Simulation summary

transition-state theory on optB88-vdW//r²SCAN+rVV10 (no better than guessing on published processes) predicts that the initial uptake of tetrakis(tert-butoxo)hafnium after the inhibitor butanal (100 Pa; a full layer wherever it stays) on bare W(110) versus amorphous Si3N4 with 4.3 NH2 and 4.3 NH per nm² (precursor at 10 Pa) (remark: r2SCAN+rVV10 missed its lab check on sticking probabilities; first steps on ideal surfaces, not a film's selectivity; one patch of a glass that a learned potential made; the slab has a lower form; this approach missed its lab check on selectivity; uptake on W(110) may be too high) has a log10 of the relative uptake rate on W(110) versus Si3N4 at 150 °C of -29.6, a log10 of the relative uptake rate on W(110) versus Si3N4 at 250 °C of -25.8 and a log10 of the relative uptake rate on W(110) versus Si3N4 at 350 °C of -21.9.